Task: estimate the HSE06 result for a substitutional Be impurity at the Si site in β-silicon nitride [P63/m] (chemical potentials referenced to the elemental phases) (remark: not checked against measurements).
Answer: formation energy (EF = Eg/2) 0.83 eV, most stable charge state with the Fermi level at midgap -2 e, formation energy E_f of the defect with charge 0 for a Fermi level at the top of the valence band 4.36 eV, formation energy E_f of the defect with charge -1 for a Fermi level at the top of the valence band 5.04 eV and formation energy E_f of the defect with charge -2 for a Fermi level at the top of the valence band 6.59 eV